When the Ga7Au4Y3(20-1) surface (No. 12) is calculated with r²SCAN, the E_vac − E_F is 4.15 eV.
We ran rev-vdW-DF2 on Al4C2SeS (P3m1) and found that its enthalpy of formation is -0.58 eV/atom.
When the In4Au3K(102) surface (No. 123) is calculated with r²SCAN+rVV10, the surface energy per unit area is 0.70 J/m².
When Pt3TiSc2 (No. 71) is calculated with revTPSS, the magnetization M is 0.00 μB/atom.
When Ga2SrSe4 (No. 66) is calculated with r²SCAN+rVV10, the bulk modulus B_0 is 36 GPa.
We ran r²SCAN on Nb2HfC3 (No. 164) and found that its enthalpy of formation is -0.81 eV/atom.
We ran r²SCAN on IrErGe2 (No. 71) and found that its enthalpy of formation is -0.86 eV/atom.
We ran r²SCAN on GaCuEr2 (No. 123) and found that its volume is 20.9 A^3/atom.
When Ti3C2N (No. 71) is calculated with isotropic Eliashberg theory in r²SCAN, the r2SCAN superconducting transition temperature from isotropic Eliashberg theory is 0.5 K.
When MgZn3Se4 (P-43m) is calculated with r²SCAN, the electron Fröhlich coupling constant α is 0.467, the large electron polaron binding energy is 15.2 meV, the electron large-polaron effective mass is 0.160 m₀, the hole Fröhlich coupling constant α is 1.07, the Fröhlich polaron binding energy for holes is 35.2 meV and the Fröhlich polaron mass for holes is 1.023 m₀.
We ran r²SCAN on NiNbSi (No. 62) and found that its minimum plasma frequency over all directions is 2.18 eV, its ω_p (maximum over directions) is 2.93 eV, its a-axis plasma frequency is 2.93 eV, its plasma frequency along the b axis is 2.18 eV, its plasma frequency along the c axis is 2.65 eV and its √⟨v_F²⟩ is 2.34 10⁵ m/s.
When B6As (No. 166) is calculated with r²SCAN, the crystallographic density D_x is 3.60 g/cm³, the energy above the convex hull of competing phases is -180 meV/atom and the cohesive energy is 5.93 eV/atom. Experiment gives it a density of 3.59 g/cm³ (boron carbide type, rhombohedral, 300 K, pycnometric).
We ran r²SCAN on V2ZnC (P63/mmc) and found that its enthalpy of formation is -0.43 eV/atom.
We ran r²SCAN on WZn2O4 (No. 15) and found that its volume is 13.4 A^3/atom.
We ran r²SCAN+rVV10 on CoSr2O3 (No. 71) and found that its volume is 14.2 A^3/atom.
When AlZr3C (No. 221) is calculated with r²SCAN, the calculated E_gap is 0.00 eV.
When Au3Cd (Pm-3m) is calculated with Meep, on r²SCAN, the polarization extinction ratio (PER) of the wire grid at 365 nm is 18.5 dB and the transmittance of the wire-grid polariser at a wavelength of 365 nm is 63 %.
We ran r²SCAN on ZrMnPt6 (Fm-3m) and found that its modulus of rigidity (G) is 93 GPa and its Young's modulus is 247 GPa.
We ran phonons at Γ and the response to a field (r²SCAN) on Si2BP (No. 122) and found that its low-frequency dielectric constant used as input to AMSET is 11.8 and its effective polar phonon frequency in energy units is 81 meV.
When the Cu2AgSbTe4(213) surface (No. 121) is calculated with r²SCAN+rVV10, the surface energy per unit area is 0.45 J/m².
When In2GeS (I-42d) is calculated with r²SCAN+rVV10, the crystallographic density D_x is 5.07 g/cm³, the energy above the convex hull of competing phases is 33 meV/atom and the cohesive energy is 3.43 eV/atom.
We ran Boltzmann equation in r²SCAN+rVV10, with S's mass set to 79 on GaCdSbS (No. 31) (temperature: 300, mass of: S, mass: 79.0) and found that its share of κ_lat due to interband phonon tunnelling at 300 K (r2SCAN, Boltzmann equation, mass substitution on one element) is 0.86 %, its four-phonon contribution to the total scattering rate of heat-carrying phonons at 300 K with one element's mass modified (BTE, r2SCAN) is 16.3 %, its phonon MFP at 50% κ_L accumulation at 300 K from the r2SCAN BTE with the atomic mass of one element modified is 187.0 nm, its lattice thermal conductivity along the a axis at 300 K from the Boltzmann transport equation in r2SCAN with the atomic mass of one element changed is 9.01 W/m·K, its b-axis lattice thermal conductivity at 300 K (BTE, r2SCAN) with the atomic mass of one element changed is 6.64 W/m·K and its r²SCAN Boltzmann transport lattice thermal conductivity κ_lat along c at 300 K with an artificial mass for one element is 7.90 W/m·K.
We ran r²SCAN on Hf4AlN3 (No. 194) and found that its volume is 13.6 A^3/atom.
When Os3Ge7 (No. 229) is calculated with r²SCAN, the crystallographic density D_x is 10.78 g/cm³, the energy above the convex hull of competing phases is 57 meV/atom, the cohesive energy is 5.15 eV/atom and the electronic density of states at the Fermi level N(E_F) is 0.45 per eV per atom.